* AsInTeZn (space group #31): r2SCAN+rVV10 Young's modulus 67 GPa
* CuNbO₄₀Pb₇Ti₁₅ (space group #8): r2SCANh average volume per atom 13.7 Å³/atom